Calculated properties

vdW-DF-cx gives the (100) surface of Sc2ZrIn in I4/mmm (10.9 Å film) a density of states within about 0.2 eV of the Fermi level of 1.650 states/eV per atom.
LDA gives a (100) film of AuIn8Bi2 (about 8 Å thick (on the ordered crystal's own axes), with Ga for the outermost In) a density of states within about 0.2 eV of the Fermi level of 0.501 states/eV per atom.